Computed values

PBEsol gives CoLaNiP2 (space group No. 119) a near-Fermi-level density of states (DOS, window half-width ≈ 0.2 eV) of 0.881 states/eV per atom, a spin polarization around the Fermi energy of -28.22 %, a Hill shear modulus of 45.83 GPa, a polycrystalline Young's modulus (Hill) of 121.4 GPa, an elastic stiffness constant C11 of 240.3 GPa and an elastic stiffness constant C12 of 61.45 GPa.

HSE03 gives AsBaHHg (space group No. 129) (remark: doubtful: it relaxed to a cell whose proportions differ from the given one's by over 8%) a near-Fermi-level density of states (DOS, window half-width ≈ 0.2 eV) of 0.075 states/eV per atom.